DFT results

- D022 VPd3: DFT (r2SCAN) interband ε2 (0.5 eV) 79, interband ε2 (0.75 eV) 80, interband ε2 (1 eV) 68, interband ε2 (1.25 eV) 47, interband ε2 (1.5 eV) 36, interband ε2 (2 eV) 25
- Ca3NiIn3Ge2 [P-62m]: DFT (r2SCAN) interband ε2 (0.5 eV) 16, interband ε2 (0.75 eV) 20, interband ε2 (1 eV) 25, interband ε2 (1.25 eV) 29, interband ε2 (1.5 eV) 27, interband ε2 (2 eV) 27
- Ti4Nb4Mo3 [C2/m]: DFT (r2SCAN) interband ε2 (0.5 eV) 156, interband ε2 (0.75 eV) 76, interband ε2 (1 eV) 48, interband ε2 (1.25 eV) 37, interband ε2 (1.5 eV) 30, interband ε2 (2 eV) 22
- Y2HfIr4Ga3 [P-4m2]: DFT (r2SCAN) interband ε2 (3 eV) 14, interband ε2 (5 eV) 8.7
- Sc3Pd [Immm]: DFT (r2SCAN) interband ε2 (3 eV) 7.9, interband ε2 (5 eV) 6.4
- La8PdCu2 [C2/m]: DFT (r2SCAN) interband ε2 (0.5 eV) 92, interband ε2 (0.75 eV) 63, interband ε2 (1 eV) 49, interband ε2 (1.25 eV) 39, interband ε2 (1.5 eV) 35, interband ε2 (2 eV) 22
- PdSn6Bi2 [P-62m]: r2SCAN+rVV10 interband ε2 (0.5 eV) 108, interband ε2 (0.75 eV) 103, interband ε2 (1 eV) 99, interband ε2 (1.25 eV) 73, interband ε2 (1.5 eV) 55, interband ε2 (2 eV) 33
- MoIr2Al8 [Immm]: DFT (r2SCAN) interband ε2 (3 eV) 16, interband ε2 (5 eV) 15
- La2CuAu2 [C2/m]: DFT (r2SCAN) interband ε2 (3 eV) 7.7, interband ε2 (5 eV) 6.4
- La3SnO [C2/m]: r2SCAN+rVV10 interband ε2 (0.5 eV) 47, interband ε2 (0.75 eV) 30, interband ε2 (1 eV) 24, interband ε2 (1.25 eV) 20, interband ε2 (1.5 eV) 20, interband ε2 (2 eV) 14
- Ag2ZrIn [Fm-3m]: DFT (r2SCAN) interband ε2 (3 eV) 13, interband ε2 (5 eV) 12
- Y5CuS4 [C2/m]: DFT (r2SCAN) interband ε2 (3 eV) 3.5, interband ε2 (5 eV) 4.7
- La2Pt2Al [C2/c]: DFT (r2SCAN) interband ε2 (0.5 eV) 82, interband ε2 (0.75 eV) 56, interband ε2 (1 eV) 45, interband ε2 (1.25 eV) 35, interband ε2 (1.5 eV) 27, interband ε2 (2 eV) 16
- Ca2Pd3PtGa4 [P-4m2]: DFT (r2SCAN) interband ε2 (3 eV) 5.1, interband ε2 (5 eV) 5.6
- LaMgAg4Zn2 [R-3m]: DFT (r2SCAN) interband ε2 (3 eV) 7.3, interband ε2 (5 eV) 4.9
- Sc4SiN2S [P-6m2]: DFT (r2SCAN) interband ε2 (3 eV) 7.5, interband ε2 (5 eV) 7.2